First-principles data

compound	system	method	remark	result
amorphous SiO2 surface bearing 4.1 OH groups per nm²	HfCl4 adsorbed on a full inhibitor layer of 1,2,4-triazole (bound by triazole + OH* → C2H2N3* + H2O; 3.4 per nm²), in-plane cell area 1.45 nm²	transition-state theory on rev-vdW-DF2//r²SCAN+rVV10	not checked against measurements; one patch of a glass that a learned potential made; the slab has a lower form; with estimated vibrations	Arrhenius activation energy of molecular desorption (250 °C) 1.35 eV; log10 of the rate constant of molecular desorption in s⁻¹ (150 °C) 1.9; log10 of the rate constant of molecular desorption in s⁻¹ (250 °C) 5.0; log10 of the rate constant of molecular desorption in s⁻¹ (350 °C) 7.1
a-Si3N4 surface bearing 4.3 NH2 groups and 4.3 NH groups per nm²	MoCl5 adsorbed, in-plane cell area 1.16 nm²	transition-state theory on optB88-vdW//r²SCAN+rVV10	not checked against measurements; includes a surface proton's move; one patch of a glass that a learned potential made; the slab has a lower form	Arrhenius activation energy of molecular desorption (250 °C) 2.34 eV; log10 of the rate constant of molecular desorption in s⁻¹ (150 °C) -9.4; log10 of the rate constant of molecular desorption in s⁻¹ (250 °C) -4.1; log10 of the rate constant of molecular desorption in s⁻¹ (350 °C) -0.5; log10 of the rate constant of molecular desorption in s⁻¹ (450 °C) 2.1